First-principles data

According to r²SCAN+rVV10, Cu1 Pt1 Rh1 Sn2 Zr2 (space group R3m, rhombohedral) has an incompressibility of 156 GPa.
At the r²SCAN with the coupling to phonons level, Nb2 Zr1 (space group P63/mmc, hexagonal) shows a r2SCAN electronic specific heat coefficient γ, including any spin-orbit correction of 18.45 mJ/(mol K²).
According to r2SCAN, Bi1 Ca1 Sb2 Te1 Zn3 (space group P-3m1, trigonal) has a theoretical lowest direct bandgap of 0.10 eV.
At the r²SCAN linear response level, SrLa3Mn4Sn4 (space group P4/nmm) (transition: Néel) shows a Néel temperature in the mean-field approximation (linear response) of 631 K, a paramagnetic Curie temperature θ_p from linear-response theory of -1072 K and a width of the magnon spectrum calculated by linear response of 77 meV.
According to r2SCAN, La1 N2 Sc1 (space group P4/nmm, tetragonal) (spin polarisation off) has a mean atomic volume of 15.6 Å³ per atom.
At the r²SCAN+rVV10 level, Bi1 Pt1 Rh3 Te3 Y4 (space group R3m, rhombohedral) shows an incompressibility of 105 GPa.
At the Boltzmann equation in PET-MAD, on a structure that the potential relaxed and DFT didn't level, MgH2 (space group P-3m1) (temperature: 300) shows a direction-averaged lattice thermal conductivity at 300 K from the phonon BTE with a machine-learning interatomic potential of 15.82 W m-1 K-1, a BTE-calculated κ_latt in the direction of easiest heat flow at 300 K (ML interatomic potential) of 22.77 W m-1 K-1, a smallest principal value of the MLIP-based BTE lattice thermal conductivity tensor at 300 K of 1.93 W m-1 K-1, a max-to-min anisotropy ratio of the phonon thermal conductivity at 300 K from BTE calculations with a machine-learned force field of 11.81, a Tr(κ_L)/3 of the isotope-pure crystal at 300 K from the phonon Boltzmann equation with an ML interatomic potential of 16.39 W m-1 K-1 and a MLIP-BTE average phonon linewidth normalized by frequency at 300 K of 5.30 %.
According to evGW0 from r²SCAN, cubic germanium(II) telluride (space group Fm-3m, cubic) has a minimum direct band gap (evGW0) of 0.43 eV.
At the HSE06 level, Ca2Zr7O16 (space group R-3) shows a theoretical lowest direct bandgap of 5.62 eV.
According to r2SCAN, Ag3 Al1 In2 O6 (space group C2/m, monoclinic) has a crystal density of 6.99 g cm⁻³, an energy relative to the most stable decomposition products of 27 meV atom⁻¹ and a cohesive energy per atom of 4.37 eV atom⁻¹.
At the r²SCAN+rVV10 level, Se3 Sn1 Zr1 (space group R-3, rhombohedral) shows a net magnetization of 0.00 μ_B/atom.
According to r2SCAN, Li1 N3 Nb1 Tc1 (space group Pnma, orthorhombic) (spin polarisation off) has a crystal density of 6.78 g cm⁻³, a cohesive energy per atom of 5.56 eV atom⁻¹ and a N(E_F) of 0.137 per eV per atom.
At the Boltzmann equation in PET-MAD, on a structure that the potential relaxed and DFT didn't level, As1 Sb3 Zn2 (space group P21/c, monoclinic) (temperature: 300) shows a fractional contribution of the wave-like channel to κ_ph at T = 300 K from the BTE using a machine-learning potential (MLP) of 1.58 %, a MLIP-BTE ratio of four-phonon to total scattering for heat-conducting modes at T = 300 K of 8.8 %, a Λ at κ_cum/κ_L = 0.5 (MLP-based phonon BTE, 300 K) of 148.3 nm, a κ_L along a at 300 K (MLIP, BTE) of 5.92 W m-1 K-1, a lattice thermal conductivity along the b axis at 300 K from the Boltzmann transport equation with a machine-learning potential of 6.10 W m-1 K-1 and a c-axis phonon thermal conductivity κ_ph at T = 300 K (Boltzmann transport equation, MLFF) of 7.78 W m-1 K-1.
According to r²SCAN+rVV10, Sr2GeAs4 (space group I-42d) has a shear modulus μ of 17 GPa and a Young's modulus of elasticity of 46 GPa.
At the r2SCAN level, Al3 As4 Ga1 (space group P3m1, trigonal) shows a r2SCAN Boltzmann-transport lattice thermal conductivity κ_l along the best-conducting direction at 300 K of 53.19 W m-1 K-1.
At the r2SCAN level, As1 Ca2 O12 Rb3 W2 (space group C2/c, monoclinic) shows a shear modulus μ of 25 GPa and a Young's modulus of elasticity of 62 GPa.
According to r2SCAN, TlAgBi2SnS5 (space group R3m) has a net magnetization of 0.00 μ_B/atom.
According to r2SCAN, N1 Nb1 O3 Ti1 (space group P21, monoclinic) has a shear modulus μ of 108 GPa and a Young's modulus of elasticity of 278 GPa.
At the r²SCAN, with independent particles level, Y2Ir3Ge5 (space group Ibam) shows a film extinction coefficient at 193 nm of 2.28, a film refractive index at 193 nm of 2.23 and a film thickness required to reach an optical density of 3 at 193 nm of 46 nm.
At the r2SCAN level, silicon sesquitelluride (space group C2, monoclinic) shows a mean atomic volume of 34.5 Å³ per atom.
According to r2SCAN, the (310) face of Be1 Ir8 Pt8 Si7 (space group F-43m, cubic) has a surface energy σ of 2.37 J/m2.
At the r2SCAN level, Cd1 Ga1 Ge1 Ni3 (space group P-6m2, hexagonal) shows a ΔH_f of -0.24 eV atom⁻¹.
According to r²SCAN+D4, As2 Pt3 Se9 (space group P31m, trigonal) has a ΔH_f of -0.33 eV atom⁻¹.
According to r2SCAN, Ac3 Pd4 (space group R-3, rhombohedral) has a logarithmic average phonon frequency ω_log in r2SCAN of 6.6 meV, a λ_L (clean limit, r2SCAN) of 88 nm, a clean-limit coherence length (r2SCAN) of 1504 nm and a λ⟨ω²⟩ (r2SCAN) of 27 meV².
According to r2SCAN, the (012) surface of YBi15O24 (space group Pm) has a surface energy σ of 0.41 J/m2.
At the r²SCAN+rVV10 level, the (103) surface of (O2)NbF6 (space group Immm) shows an ionization energy of 10.22 eV.
At the HSE06 level, PbLuBi3Si3O13 (space group P63) shows a theoretical energy band gap of 4.99 eV.
At the r2SCAN level, N1 Ta1 W3 (space group P4/nmm, tetragonal) shows a net magnetization of 0.00 μ_B/atom.
According to r²SCAN+rVV10, the (001) face of CdSb-type zinc monoarsenide has a surface energy σ of 0.71 J/m2.
According to r²SCAN+U, Ca2 Fe4 Gd1 Na1 O24 Ti8 (space group Pmm2, orthorhombic) has a frequency of the lowest Γ-point optical mode of 54 cm^-1.
At the r²SCAN+rVV10 level, Cd5Ga2Sb2S5 (space group Imm2) shows a shear modulus μ of 21 GPa and a Young's modulus of elasticity of 55 GPa.
According to r²SCAN+rVV10, Bi1 Se2 Y1 (space group R-3m, rhombohedral) has an incompressibility of 50 GPa.